Simulation summary

* reaction Mo(acac)3(g) + 9 H2O2(g) → Mo(s) + 9 CO2(g) + 6 CO(g) + 39/2 H2(g), acac: acetylacetonate: r2SCAN+rVV10//rev-vdW-DF2 (remark: this method missed its lab check, putting depositions too far uphill) electronic reaction energy -10.47 eV, reaction free energy with each gas at 1 bar (200 °C) -29.62 eV, reaction free energy with each gas at 1 bar (300 °C) -32.74 eV, reaction free energy with each gas at 1 bar (400 °C) -35.87 eV